low-density amorphous SiO2, one NH3 molecule, diffusion bottleneck in a single cell, its center 2.79 Å from the closest atom of the guest-free glass, closest contact d(H–O) = 2.28 Å by rev-vdW-DF2 on r2SCAN+rVV10 geometries (remark: not checked against measurements; the glass is a bond-switching model; what the saddle joins is unconfirmed; the top is approximate, as no saddle converged) -> percolation barrier for permeation through the glass, measured from the free gas -0.17 eV, migration energy Em (deepest site to the peak of the lowest-barrier path across the glass) 0.84 eV